Simulation summary

Within scalar-relativistic r²SCAN, the O–La pair (neutral atoms, isolated) (interaction energy as a fraction of the bare internuclear repulsion, lowest state identified) (remark: not checked against measurements; r2SCAN's free La atom has a configuration that isn't the lowest in CCSD(T)) is found to have a screening function Φ(R = 1.4 Å) of -0.000462 and a screening function Φ(R = 1.5 Å) of -0.00124.

Iron at the indium position (FeIn) in zincblende InAs [No. 216] (neutral defect with 5 unpaired electrons, concentration 1 × 10²⁰ cm⁻³, T = 300 K, RTA) was studied in r²SCAN + T-matrix and Boltzmann transport (remark: this method missed its lab check; leaves out scattering by the defect's spin or reorientation; the host's gap nearly or wholly closes in this functional), where its frequency at which the cumulative κL reaches 50% of its total equals 1.0 THz and its mean free path below which phonons carry 50% of the heat equals 380 nm.

the surface reaction MoF₆* + SiI₃* ⟶ MoF₅* + SiFI₃* on the Si-terminated Mo₃Si(110) slab was studied in optB88-vdW//rev-vdW-DF2 (remark: the same calculation in rev-vdW-DF2 missed its lab check; further bonds break past the saddle), where its Ea relative to separately adsorbed reactants equals 1.39 eV.

Within HSE06, tungsten at the aluminum position (WAl) in YAG (Y₃Al₅O₁₂) [No. 230] (substitutional 16a site bonded to 6 O, mean bond length at the site 1.92 Å, atoms exchanged with the pure elemental phases) (remark: a hybrid suits this metal reservoir poorly; not checked against measurements) is found to have an E_form at the VBM (q = -1) of 11.77 eV.

Within PBE0-D3(BJ)//ωB97X-D3(BJ), the gas-phase ion-pair formation e⁻ + Ru(C6H6)(C4H6) → Ru(C4H6)⁻ + C6H6⁺ + e⁻ (ligand: butadiene) (remark: not checked against measurements) is found to have a thermochemical reaction threshold ΔE(0 K) of 11.66 eV.

Within r²SCAN+rVV10, a free-standing (1̄01) slab of monoclinic (P21/c) ZrO₂ with 8 cation layers (biaxial strain ε = +3%, bare surfaces) (remark: not checked against measurements) is found to have a cation Bader charge averaged over cation layer 1 on both sides (layer 1 = outermost) of 2.60 e, a cation Bader charge averaged over cation layer 2 on both sides (layer 1 = outermost) of 2.66 e, a cation Bader charge averaged over cation layer 3 on both sides (layer 1 = outermost) of 2.67 e and a cation Bader charge averaged over cation layer 4 on both sides (layer 1 = outermost) of 2.68 e.

Within r2SCAN, an extra Pb atom in amorphous Si3N4 (Fermi level at mid-gap) (remark: not checked against measurements; a learned potential made the glass; no lower charge was tried; the guest binds to a flaw of the glass in some cells) is found to have a charge state with the lowest formation energy of 0.00 e.

Within a collision-limit estimate on ωB97M(2)//PBE0-D3(BJ), the gas-phase reaction BiH2(vinyl) → BiH2 + vinyl (remark: not checked against measurements) is found to have a log10 of the upper-bound first-order rate constant (s⁻¹) in the high-pressure limit at 200 °C of -8.1, a log10 of the upper-bound first-order rate constant (s⁻¹) in the high-pressure limit at 300 °C of -3.5 and a log10 of the upper-bound first-order rate constant (s⁻¹) in the high-pressure limit at 400 °C of -0.3.

Within scalar-relativistic r²SCAN, an isolated pair of neutral Nb and Bi atoms (lowest electronic state found, spin-unrestricted) (remark: spin-contaminated, so the true ground state's may differ) is found to have a number of spin-up minus spin-down electrons with the atoms 0.5 Å apart of 2 and a number of spin-up minus spin-down electrons with the atoms 2.4 Å apart of 2.

Within PBE0-D3(BJ) on r²SCAN+rVV10 geometries, the reaction Al-O + H2O → Al-OH + H-O of one molecule with one Al-O bond in amorphous HfAl2O5 (at one 1.73 Å bond picked for a low transition state and for a low product, with the attacked Al bonded to 4 O, and the leaving O to 3 Al at angles of 116° and 125° to the bond) (remark: the same calculation in r2SCAN+rVV10 missed its lab check on reaction energies; a learned potential made the glass; other bonds change too; the search is unsure in glasses with a metal; the molecule falls apart with next to no barrier; the attacked bond doesn't fully break) is found to have a reaction energy relative to the gas-phase molecule and the pristine glass (negative = exothermic) of -0.87 eV.

The etch step (*Si)2(*SiCl)SiCl → the surface without it + SiCl2(g) (SiCl2 leaving, with its neighbour's Cl) on dimer-reconstructed Si(100)-(2×1) surface with each dimer atom capped by one Cl (surface area of 1.18 nm² per cell) was studied in rev-vdW-DF2//r²SCAN+rVV10 (remark: not checked against measurements; for the first to leave a perfect terrace), where its ΔE_rxn (to adsorbed products) equals 4.29 eV.

Within transition-state theory on r²SCAN+rVV10, the reaction O-WF5* + NH3 → O-WF4(NH2)* + HF (co-reactant's ligand exchange; following O-H* + WF6 → O-WF5* + HF; the grafted W is bonded to one O of the surface) on α-cristobalite SiO₂(101) with single silanols (one OH per surface Si) at 4.9 per nm² (A = 1.63 nm² per surface cell) (remark: this method missed its lab check on barriers; a higher saddle may lie on the way; a lower path may exist; the products lie above the transition state) is found to have a log10 of the gas-surface reaction rate in s⁻¹ per free site at a reactant gas pressure of 1 Torr and 100 °C of -4.1, a log10 of the gas-surface reaction rate in s⁻¹ per free site at a reactant gas pressure of 1 Torr and 200 °C of -3.1, a log10 of the gas-surface reaction rate in s⁻¹ per free site at a reactant gas pressure of 1 Torr and 300 °C of -2.4, a log10 of the gas-surface reaction rate in s⁻¹ per free site at a reactant gas pressure of 1 Torr and 400 °C of -1.8, a lg(k/s⁻¹), adsorbed state → TS, at 100 °C of -2.2 and a lg(k/s⁻¹), adsorbed state → TS, at 200 °C of 1.0.

the gas-phase reaction Ta(NEt)(OiPr)3 → Ta(NEt)H(OiPr)2 + Me2CO was studied in ωB97M-V//PBE0-D3(BJ) (remark: not checked against measurements), where its 298 K reaction enthalpy equals 195.6 kJ/mol, its reaction Gibbs energy, ΔrG, at T = 298 K and p = 1 bar equals 137 kJ/mol, its reaction Gibbs energy, ΔrG, at T = 500 K and p = 1 bar equals 96 kJ/mol and its reaction Gibbs energy, ΔrG, at T = 700 K and p = 1 bar equals 56 kJ/mol.

dissociative ionization of gaseous TaOCl₂ into TaCl₂ + O⁺ + 2 e⁻ by electron impact was studied in B2GP-PLYP-D3(BJ)//ωB97X-D3(BJ) (remark: not checked against measurements; a ground state's spin is unsure), where its thermochemical reaction threshold ΔE(0 K) equals 21.92 eV.

Within ωB97X-D3(BJ), gaseous Ru(MeCp) (name: (methylcyclopentadienyl)ruthenium) is found to have a Hirshfeld atomic charge of Ru of 0.23 e, a Hirshfeld partial charge of the methylcyclopentadienyl (MeCp) ligand of -0.23 e, a Hirshfeld spin density on Ru of 0.87 and a Hirshfeld ρ_spin(MeCp) of 0.13.

Calcium at the tungsten position (CaW) in 2H-WS₂ [No. 194] was studied in HSE06, where its zero-phonon transition energy for hole capture by the q = -2 defect equals 0.83 eV, its E_rel (h⁺ capture at q = -2) equals 0.11 eV, its mean energy of the phonons coupled to hole capture by a centre of charge -2 equals 14 meV, its lower bound on the HR factor for hole capture at charge -2 equals 7.5, its classical activation barrier to radiationless hole capture at a centre of charge -2 equals 1.23 eV and its free-to-bound emission peak (radiative hole capture, initial q = -2) equals 0.72 eV.